Calculated properties

PBE0-D3(BJ)//ωB97X-D3(BJ) gives the gas-phase dissociative ionization e⁻ + InF → In + F⁺ + 2 e⁻ (remark: not checked against measurements) a thermodynamic threshold (T = 0 K) of 22.65 eV.
ωB97M-V//ωB97X-D3(BJ) predicts that the gas-phase dissociative electron attachment e⁻ + InHEt2 → InHEt + C2H5⁻ (remark: not checked against measurements) has a thermodynamic threshold (T = 0 K) of 2.72 eV.
PBE0-D3(BJ)//ωB97X-D3(BJ) gives the gas-phase ion-pair formation e⁻ + dmae → (CH3)2NCH2CH2⁺ (rearranged) + O⁻ + e⁻ (parent molecule: 2-dimethylaminoethoxyl radical) (remark: not checked against measurements) a thermodynamic threshold (T = 0 K) of 7.45 eV.
B2GP-PLYP-D3(BJ)//ωB97X-D3(BJ) gives the reaction InHF₂(g) + e⁻ → InHF(g) + F⁻(g) (remark: not checked against measurements) a thermodynamic threshold (T = 0 K) of 1.36 eV.
ωB97M-V//ωB97X-D3(BJ) predicts that the O⁻ + Pt(OH)₂⁺ ion-pair channel of gas-phase PtO(OH)₂ under electron impact (remark: not checked against measurements; unsure, as CCSD(T) disagrees; a ground state's spin is unsure) has a thermodynamic threshold (T = 0 K) of 10.98 eV.
CCSD(T)//ωB97X-D3(BJ) gives the gas-phase DEA channel SiH₂=NH + e⁻ → SiHNH⁻ + H (parent molecule: silanimine) (remark: not checked against measurements) a thermodynamic threshold (T = 0 K) of 1.71 eV.
B2GP-PLYP-D3(BJ)//ωB97X-D3(BJ) gives the gas-phase ion-pair formation e⁻ + NbO2F → NbO2⁺ + F⁻ + e⁻ (remark: not checked against measurements) a thermodynamic threshold (T = 0 K) of 10.38 eV.
CCSD(T)//ωB97X-D3(BJ) predicts that the gas-phase dissociative ionization e⁻ + BCl(OiPr) → BCl⁺ + OiPr + 2 e⁻ (remark: not checked against measurements) has a thermodynamic threshold (T = 0 K) of 14.12 eV.
B2GP-PLYP-D3(BJ)//ωB97X-D3(BJ) gives the gas-phase dissociative ionization e⁻ + AlCpH2 → AlCpH + H⁺ + 2 e⁻ (remark: not checked against measurements) a thermodynamic threshold (T = 0 K) of 16.85 eV.
r²SCAN-D4//ωB97X-D3(BJ) predicts that the Cl⁻ + PbCl₂⁺ ion-pair channel of gas-phase PbCl₃ under electron impact (remark: not checked against measurements) has a thermodynamic threshold (T = 0 K) of 7.54 eV.
PBE0-D3(BJ)//ωB97X-D3(BJ) gives the gas-phase ion-pair formation e⁻ + Ru(CO)3(PMe3) → Ru(CO)3⁻ + PMe3⁺ + e⁻ (remark: not checked against measurements) a thermodynamic threshold (T = 0 K) of 8.00 eV.
B2GP-PLYP-D3(BJ)//ωB97X-D3(BJ) predicts that the gas-phase ion-pair formation e⁻ + MoCpH(CO)2 → MoH(CO)2⁺ + Cp⁻ + e⁻ (remark: not checked against measurements; a ground state's spin is unsure) has a thermodynamic threshold (T = 0 K) of 10.35 eV.